[r2SCAN] CrRh3(111) slab (space group Pm-3m): surface energy = 2.17 J/m^2
[r2SCAN] Mg2IrAl (space group F-43m), (111) surface: surface energy = 1.01 J/m^2
[r2SCAN] Mn3Co4Ga(116) slab (space group I4/mmm): surface energy = 2.24 J/m^2
[PBEsol] VIrBe4(110) slab (space group F-43m): surface energy = 2.98 J/m^2
[r2SCAN] stannite-type Cu2CdGeTe4(102) slab: surface energy = 0.37 J/m^2
[r2SCAN] Sr3SnN3(0001) slab (space group R-3): surface energy = 0.74 J/m^2
[r2SCAN] Fe4Zn(10-11) slab (space group R-3m): surface energy = 2.24 J/m^2
[r2SCAN] Cd11In(001) slab (space group Amm2): surface energy = 0.56 J/m^2
[r2SCAN] CaGeSe2(010) slab (space group Pm): surface energy = 0.46 J/m^2
[r2SCAN+rVV10] CaAc2Ge2(221) slab (space group P4/mbm): surface energy = 1.15 J/m^2
[r2SCAN] rosiaite-type strontium metaantimonate(2-1-12) slab: surface energy = 1.08 J/m^2
[r2SCAN] Mg3Ag2(107) slab (space group I4/mmm): surface energy = 0.90 J/m^2
[r2SCAN] NaBa3O (space group P63/mmc), (21-30) surface: surface energy = 0.25 J/m^2
[r2SCAN+U] LaMoO3(001) slab (space group Pnma): surface energy = 1.51 J/m^2
[r2SCAN] GeAs4O12(001) slab (space group Pbcn): surface energy = 0.72 J/m^2
[r2SCAN+rVV10] GdZnGa3(210) slab (space group Pm-3m): surface energy = 1.05 J/m^2
[r2SCAN] Hf2TaMn3(10-12) slab (space group P63/mmc): surface energy = 2.31 J/m^2
[r2SCAN+rVV10] CsLi2BS3(111) slab (space group Pnma): surface energy = 0.35 J/m^2
[r2SCAN] Sc4Mg3Zn(100) slab (space group P4/mmm): surface energy = 1.24 J/m^2
[r2SCAN] Nb3B2(101) slab (space group P4/mbm): surface energy = 3.33 J/m^2
[r2SCAN+rVV10] AuSe4S2Br2(010) slab (space group P-1): surface energy = 0.18 J/m^2
[r2SCAN+rVV10] La3BiO7 (space group Cmcm), (110) surface (remark: may be polar): surface energy = 1.19 J/m^2
[r2SCAN] ZnBe3Te4(11-23) slab (space group R3m): surface energy = 0.51 J/m^2
[r2SCAN] CsCuSe2(010) slab (space group P21/c): surface energy = 0.21 J/m^2
[r2SCAN+rVV10] RbHg2In4 (space group I4/mmm), (301) surface: surface energy = 0.36 J/m^2
[r2SCAN] Ra4OF6 (space group P42/nmc), (100) surface: surface energy = 0.43 J/m^2
[r2SCAN] NbCuSi(101) slab (space group Pnma): surface energy = 2.33 J/m^2
[r2SCAN] D03 Ta3W(110) slab: surface energy = 2.79 J/m^2
[r2SCAN] Sc3GaC(100) slab (space group Pm-3m): surface energy = 1.58 J/m^2
[r2SCAN+rVV10] CuBe2GaTe4(101) slab (space group I-42m): surface energy = 0.66 J/m^2
[r2SCAN] Sc4FeAl3(321) slab (space group Im-3m): surface energy = 1.57 J/m^2
[r2SCAN] GdPd2O4(211) slab (space group I41/a): surface energy = 1.41 J/m^2